Q: What does r²SCAN+rVV10 give for C16H11FO4 in P-1?
A: The nearest neighbours (H–O) is 1.01 Å, the nearest neighbours (C–H) is 1.08 Å, the nearest neighbours (C–O) is 1.24 Å, the nearest neighbours (C–F) is 1.35 Å and the nearest neighbours (C–C) is 1.36 Å.

Task: estimate the DFT-r2SCAN result for MgAuIn2 in Cmcm.
Answer: nearest neighbours (Au–In) 2.83 Å and nearest neighbours (Mg–Au) 2.85 Å

Task: estimate the r²SCAN+U result for BeMoF5 in C2/c.
Answer: nearest neighbours (Be–F) 1.54 Å and nearest neighbours (Mo–F) 2.06 Å

Task: estimate the DFT-r2SCAN result for Ga₅PtSc₃ in P6̄2m, no. 189.
Answer: nearest neighbours (Ga–Ga) 2.55 Å, nearest neighbours (Pt–Ga) 2.62 Å and nearest neighbours (Sc–Pt) 2.79 Å

Q: What does DFT-r2SCAN give for CaMgN₃Ta in P2₁/m, no. 11?
A: The nearest neighbours (Ta–N) is 1.95 Å, the nearest neighbours (Mg–N) is 2.16 Å and the nearest neighbours (Ca–N) is 2.34 Å.

Task: estimate the r²SCAN+rVV10 result for AgSn₃Te₄ in I4/mmm, no. 139.
Answer: nearest neighbours (Ag–Te) 3.03 Å and nearest neighbours (Sn–Te) 3.09 Å

Task: estimate the DFT-r2SCAN result for AlMn₂Ni₅ in Fmmm, no. 69.
Answer: nearest neighbours (Mn–Ni) 2.48 Å, nearest neighbours (Ni–Al) 2.49 Å and nearest neighbours (Ni–Ni) 2.49 Å

Q: What does DFT-r2SCAN give for CuPd₃Zn₄ in P4/mmm, no. 123?
A: The nearest neighbours (Cu–Zn) is 2.53 Å and the nearest neighbours (Pd–Zn) is 2.62 Å.

Task: estimate the DFT-r2SCAN result for Hf₆SiSn₂ in P6̄2m, no. 189.
Answer: nearest neighbours (Hf–Si) 2.65 Å and nearest neighbours (Hf–Sn) 2.92 Å

Task: estimate the DFT-r2SCAN result for Cs₂H₆MnRh in P3̄m1, no. 164.
Answer: nearest neighbours (Rh–H) 1.73 Å, nearest neighbours (Mn–H) 1.97 Å and nearest neighbours (Cs–H) 3.25 Å

Task: estimate the DFT-r2SCAN result for As₂CuTe in C2/m, no. 12.
Answer: nearest neighbours (As–As) 2.49 Å, nearest neighbours (Cu–As) 2.51 Å and nearest neighbours (Cu–Te) 2.77 Å

Q: What does DFT-r2SCAN give for Mg₃Pt₁₂Si in P4/mmm, no. 123?
A: The nearest neighbours (Pt–Pt) is 2.72 Å, the nearest neighbours (Pt–Si) is 2.72 Å and the nearest neighbours (Mg–Pt) is 2.77 Å.

Task: estimate the r²SCAN+rVV10 result for C₁₄H₁₂O₁₀Pb₂S₂ in P2₁/c, no. 14.
Answer: nearest neighbours (H–C) 1.08 Å, nearest neighbours (C–O) 1.26 Å, nearest neighbours (C–C) 1.37 Å, nearest neighbours (O–S) 1.46 Å and nearest neighbours (Pb–O) 2.56 Å

Q: What does DFT-r2SCAN give for InLaY₂ in Immm, no. 71?
A: The nearest neighbours (Y–In) is 3.20 Å and the nearest neighbours (La–In) is 3.43 Å.

Task: estimate the DFT-r2SCAN result for Al₃Cu₂Hf₂PdZr in Amm2, no. 38.
Answer: nearest neighbours (Cu–Al) 2.49 Å, nearest neighbours (Pd–Al) 2.58 Å, nearest neighbours (Hf–Pd) 2.76 Å and nearest neighbours (Zr–Pd) 2.79 Å

Task: estimate the DFT-r2SCAN result for CuAgAl in I4mm.
Answer: nearest neighbours (Cu–Al) 2.54 Å and nearest neighbours (Cu–Ag) 2.71 Å

Task: estimate the DFT-r2SCAN result for CrSe₄Sn₂ in Pbam, no. 55.
Answer: nearest neighbours (Cr–Se) 2.54 Å and nearest neighbours (Sn–Se) 2.71 Å

Task: estimate the DFT-r2SCAN result for C₄ScTa₃ in Cmmm, no. 65.
Answer: nearest neighbours (Ta–C) 2.21 Å and nearest neighbours (Sc–C) 2.27 Å

Task: estimate the DFT-r2SCAN result for Nb5Rh6Ga in Immm.
Answer: nearest neighbours (Rh–Ga) 2.59 Å, nearest neighbours (Nb–Rh) 2.68 Å and nearest neighbours (Nb–Nb) 2.72 Å

Task: estimate the r²SCAN+rVV10 result for C15H9ClO2 in P-1.
Answer: nearest neighbours (C–H) 1.08 Å, nearest neighbours (C–O) 1.21 Å, nearest neighbours (C–C) 1.35 Å and nearest neighbours (C–Cl) 1.74 Å

Task: estimate the r²SCAN+rVV10 result for AgCl₆KRe in P3̄1c, no. 163.
Answer: nearest neighbours (Re–Cl) 2.36 Å, nearest neighbours (Ag–Cl) 2.74 Å and nearest neighbours (K–Cl) 3.06 Å

Task: estimate the r²SCAN+rVV10 result for C12H7N3OS in Cc.
Answer: nearest neighbours (C–H) 1.08 Å, nearest neighbours (C–N) 1.16 Å, nearest neighbours (C–O) 1.21 Å, nearest neighbours (C–C) 1.39 Å and nearest neighbours (C–S) 1.73 Å

Q: What does r²SCAN+rVV10 give for Ba8Sb5H in I-4?
A: The nearest neighbours (Ba–Sb) is 3.41 Å and the nearest neighbours (Ba–H) is 3.44 Å.

Q: What does DFT-r2SCAN give for Fe₄WZn in F4̄3m, no. 216?
A: The nearest neighbours (Fe–Fe) is 2.36 Å, the nearest neighbours (Fe–Zn) is 2.77 Å and the nearest neighbours (W–Fe) is 2.78 Å.